manganese iron boride Mn₂FeB₂ (space group No. 127)
functional: DFT-r2SCAN
calculated band gap E_g: 0.00 eV

rhodium titanium germanide Rh₂TiGe (space group No. 139)
functional: DFT-r2SCAN
B_0: 222 GPa

As₂Te₂S (space group No. 166)
functional: an independent-particle absorption spectrum (r2SCAN+rVV10, shifted to G0W0's gap)
independent-particle birefringence Δn in the long-wavelength limit: 0.910
polarization-dependent absorption edge shift: 0.02 eV
zero-frequency IPA refractive index n(0): 5.46
electronic contribution to the relative permittivity at the independent-particle level: 29.83
photovoltaic efficiency limit for an absorber thickness of 100 nm: 23.3 %
calculated absorption onset relative to the band gap: 0.18 eV

Ba₂Pd(AsO₄)₂ (space group No. 12), wavelength: 193, thickness: 2000, diameter: 50, bias: 3, gap: HSE06, bands: semilocal
functional: HSE06, with r2SCAN's spin-orbit correction
calculated band gap energy E_g of the photodiode material: 3.65 eV

Bi₆TeO₁₂ (space group No. 148), element: O, site: O2
functional: BSE on r2SCAN
BSE depth of the lowest-energy O K-edge XAS peak below the CBM: -0.7 eV
linear dichroism at the O 1s absorption edge: 1.78 Mb

scandium hafnium nitride Sc₂Hf₃N₄ (space group No. 12)
functional: DFT-r2SCAN
shear modulus μ: 135 GPa
elastic modulus: 332 GPa

AlGeSe3 (space group P-31m)
functional: r2SCAN+D4
mass per unit volume: 4.73 g/cc
energy relative to competing phases: 12 meV/atom

sulvanite-type Cu3VTe4 (space group P-43m)
functional: r2SCAN+rVV10
lattice thermal conductivity along the a axis at 300 K from the Boltzmann transport equation with r2SCAN: 6.78 W/(m·K)
κ_L along b at 300 K (r2SCAN, phonon BTE): 6.78 W/(m·K)
κ_L,c(300 K) from DFT (r2SCAN) + phonon BTE: 6.78 W/(m·K)
phonon mean free path at 50% cumulative lattice thermal conductivity at 300 K (BTE, r2SCAN): 109.4 nm
isotropic average of the lattice thermal conductivity tensor at 300 K without isotopic disorder (phonon Boltzmann equation, r2SCAN meta-GGA): 6.93 W/(m·K)
four-phonon scattering rate of heat-carrying phonons normalized to their total rate at 300 K (Boltzmann equation, r2SCAN functional): 12.1 %

Sc2GeI2 (space group R-3m)
functional: r2SCAN+rVV10
B_0: 31 GPa

Tb3Sb2Te (space group C2/c)
functional: r2SCAN+rVV10, harmonic
ω_min at cell-doubling q-points (r2SCAN, negative if imaginary): 40 cm⁻¹
highest zone-centre mode frequency from r²SCAN, neglecting LO–TO splitting: 159 cm⁻¹
lowest optical phonon frequency ω_opt(Γ) in r2SCAN (< 0 if imaginary): 58 cm⁻¹
r²SCAN mean phonon frequency: 109 cm⁻¹
zero-point energy (ZPE) calculated with r2SCAN: 20.3 meV/atom
ω_upper/ω_lower of the lowest phonon gap (r2SCAN, 1 if none): 1

B2 RuGa
functional: DFT-r2SCAN
electrical resistivity due to phonon scattering at 300 K in the direction of highest conductivity (r²SCAN plus any spin-orbit coupling correction): 10.50 μΩ·cm

natisite-type Li₂TiSiO₅
functional: r2SCAN, of the electrons alone, at long wavelengths
birefringence: 0.055
index of refraction (n): 1.827

potassium palladium sulfide K₂PdS₂ (space group No. 71)
functional: DFT-HSE06
calculated band gap E_g: 2.24 eV

Er-Zn-In compound ErZnIn (space group No. 194)
functional: DFT-r2SCAN
formation enthalpy: -0.52 eV/atom

Y₂CSe (space group No. 194)
functional: DFT-HSE06
calculated lowest direct bandgap: 1.01 eV

Pu-Ga compound Pu₂Ga (space group No. 194)
functional: DFT-r2SCAN
volume per atom: 24.4 Å³ per atom

indium bismuth arsenide In₂BiAs (space group No. 122)
functional: Boltzmann equation in r2SCAN+rVV10
remark: without scattering by electrons
ratio of κ_L in the most conductive direction to that in the least conductive at 300 K (Boltzmann transport, r²SCAN): 1.00
r2SCAN BTE phonon thermal conductivity κ_ph in the direction of poorest heat conduction at 300 K: 4.71 W/(m·K)
κ_l,avg (300 K, phonon BTE, r2SCAN): 4.72 W/(m·K)

Ag2In (space group C2/c)
functional: DFT-r2SCAN
r2SCAN square-wire resistivity ρ (w = 8 nm, T = 300 K, any SOC correction included): 18.2 μΩ·cm
Drude relaxation time at 300 K: 11.6 fs
ρ_ph(77 K) from Ziman's formula (r2SCAN, with any SOC correction): 1.55 μΩ·cm
unscreened plasma frequency ω_p from the r²SCAN functional: 7.66 eV
r2SCAN phonon-limited temperature coefficient of resistivity α at 300 K with any correction for spin-orbit coupling: 0.342 % per K
r2SCAN electrical resistivity anisotropy ratio (max/min, including any SOC correction): 1.14

tantalum chromium silicide Ta₂Cr₃Si (space group No. 194), (213̄0) face, spin-unpolarized
functional: DFT-r2SCAN
γ_surf: 3.45 J/m^2

manganese arsenide Mn₃As (space group No. 63)
functional: DFT-r2SCAN
calculated band gap E_g: 0.00 eV

cubic Sc₂O₃ (space group No. 206)
functional: r2SCAN0
calculated band gap E_g: 6.88 eV
experiment: band gap 6.0 eV (cubic)

ferroelectric LiNbO₃, temperature: 300, mass of: Nb, mass: 180.9
functional: Boltzmann equation in r2SCAN, with Nb's mass set to 180.9
Tr(κ_ph)/3 at T = 300 K from the phonon Boltzmann equation at the r2SCAN level, with one atomic species assigned a different mass: 4.75 W/(m·K)
lattice thermal conductivity along the most conductive direction at 300 K (BTE, r2SCAN, atomic mass of one element changed): 5.73 W/(m·K)
lowest directional κ_L at 300 K (r2SCAN, phonon BTE, mass of one element altered): 4.27 W/(m·K)
r2SCAN-BTE phonon thermal conductivity anisotropy factor (highest/lowest direction) at 300 K after changing the atomic mass of one element: 1.34
κ_lat (avg., isotopically pure, 300 K, r2SCAN-BTE, mass of one element modified): 4.76 W/(m·K)
average frequency-normalised phonon broadening at 300 K from Boltzmann transport in r2SCAN with a modified mass for one element: 3.12 %

iron copper germanide Fe₂CuGe₂ (space group No. 62), (201) face
functional: DFT-r2SCAN
γ_surf: 1.39 J/m^2

Mg₅OS₄ (space group No. 119)
functional: DFT-r2SCAN
max. principal κ_L (300 K, BTE, r2SCAN): 11.40 W/(m·K)

CsTaS3 (space group P63mc)
functional: DFT-HSE06
calculated lowest direct bandgap: 1.06 eV

aluminum bismuth phosphide Al₂BiP (space group No. 122)
functional: r2SCAN+rVV10
mass per unit volume: 4.81 g/cc
energy relative to competing phases: 66 meV/atom
cohesive energy: 3.69 eV/atom

ZrNi2Zn3 (space group P6/mmm)
functional: DFT-r2SCAN
r2SCAN square-wire resistivity ρ (w = 8 nm, T = 300 K, any SOC correction included): 25.7 μΩ·cm
τ_Drude (300 K, r2SCAN, SOC-corrected where applicable): 8.3 fs
ρ_ph(77 K) from Ziman's formula (r2SCAN, with any SOC correction): 4.98 μΩ·cm
bare plasma frequency from the r2SCAN functional, after any correction for spin-orbit effects: 4.42 eV
phonon-limited (1/ρ)(dρ/dT) at T = 300 K: 0.358 % per K
r2SCAN electrical resistivity anisotropy ratio (max/min, including any SOC correction): 2.59

In2SnTe (space group I-42d)
functional: Boltzmann equation in r2SCAN
Wigner coherence term as a fraction of the total lattice thermal conductivity at 300 K (r2SCAN, Boltzmann transport): 2.15 %
mean relative phonon linewidth at 300 K (BTE, r2SCAN): 1.88 %

InGeTe₃ (space group No. 162)
functional: strained cells' levels (r2SCAN, without spin-orbit coupling)
deformation potential constant for holes: 2.0 eV

antifluorite Li2Te (space group Fm-3m)
functional: DFT-HSE06
calculated lowest direct bandgap: 4.04 eV

thulium chromium oxide Tm₃CrO₆ (space group No. 148)
functional: DFT-r2SCAN
shear modulus μ: 74 GPa
elastic modulus: 195 GPa

Ba-Au-Cd compound BaAu₃Cd₂ (space group No. 62), (001) face
functional: DFT-r2SCAN
vacuum work function: 3.56 eV